| formula | symmetry | method | remark | compression modulus [GPa] |
|---|---|---|---|---|
| Yb3Ag2HgGe3 | Amm2 | DFT (PBEsol) | - | 77 |
| In2SeS | P2/m | DFT (PBEsol) | - | 33 |
| InAl3As3Sb | R3m | PET-OMAD-S (machine-learned potential) | - | 58 |
| MoIr6Ga | P4/mmm | r2SCAN meta-GGA | - | 328 |
| ordered FeSi0.75Ge0.25 | Im-3m | r2SCAN meta-GGA | - | 252 |
| BaSrPbF6 | Imm2 | DFT (PBEsol) | - | 69 |
| LuCuIn | P-62m | MACE-MPA-0 (machine-learned potential) | doubtful: the cell is unstable against strain in DFT | 80 |
| Y3NbRu4 | P4/mmm | PET-OMat-S (machine-learned potential) | - | 131 |
| V3CoNi2 | P4/mmm | DFT (PBEsol) | - | 234 |
| Mo4AlSi3Ge4 | Imm2 | PET-MAD-S 1.6 (machine-learned potential) | - | 173 |
| SnGeS2Se2 | Cm | SevenNet-0+D3(BJ) (machine-learned potential) | - | 23 |
| Cd4HgSeTe4 | I-4 | SevenNet-l3i5 (machine-learned potential) | - | 36 |
| PdPtSi | P4/nmm | r2SCAN meta-GGA | - | 187 |
| Ba3Sr3Ir3AlGa2 | Cm | r2SCAN meta-GGA | - | 25 |
| MgZn4S4Se | Imm2 | MACE-MPA-0 (machine-learned potential) | - | 64 |
| Fe6CoPt2Ni | P4mm | SevenNet-l3i5 (machine-learned potential) | - | 170 |
| TaRu3Si2 | P4/mmm | DFT (PBEsol) | - | 276 |
| InGeI3 | Cmcm | MACE-MPA-0 (machine-learned potential) | - | 19 |
| BaSr2Bi2 | P-3m1 | DFT (PBEsol) | - | 26 |
| Nb2WTiO8 | Cmmm | PET-OMAD-S (machine-learned potential) | - | 244 |
| HgZnCdSSe2 | P1 | r2SCAN meta-GGA | - | 58 |
| Mg4TiPt5 | P4/mmm | DFT (PBEsol) | - | 141 |
| KRbSn2S3 | R-3m | MACE-MPA-0 (machine-learned potential) | - | 18 |
| Ti2Ta2C3 | C2/m | DFT (PBEsol) | - | 236 |
| PbHg3Se4 | I-42m | DFT (PBEsol) | - | 46 |
| Ba2Zn7Al | P-4m2 | HSEsol | - | 47 |
| Li2AgMnCl6 | P1 | DFT (PBEsol) | - | 30 |
| MgHg2Se2S | P1 | DFT (PBEsol) | - | 52 |
| Sc3PdGa5 | P-62m | DFT (PBEsol) | - | 107 |
| ordered Ga2Se1.5Te1.5 | Cm | PET-OMAD-S (machine-learned potential) | - | 27 |
| Zr2Hf4SeS | Amm2 | r2SCAN meta-GGA | - | 128 |
| CaZrIr2Al | I-4m2 | DFT (PBEsol) | - | 128 |